Crystal; Space group; experiment; Method; Result
rock-salt NbC; Fm-3m; a = 4.461 Å (γ, fcc (rock-salt)); PBE; lattice parameter a 4.483 Å
orthorhombic SRO; Cmcm; -; PBEsol; "lattice parameter a 3.206 Å; unit cell dimension b 9.982 Å; c-axis length 7.389 Å"
Cd5HgS5Se; P31m; -; r2SCAN; "lattice parameter a 7.269 Å; c-axis length 6.832 Å"
Ge2SiN4; R3m; -; PBEsol; "lattice parameter a 5.709 Å; c-axis length 13.97 Å; density ρ 5.797 g cm⁻³; average nearest-neighbor distance ⟨d_NN⟩ 1.867 Å; average distance between Si and its 4 nearest neighbours 1.860 Å"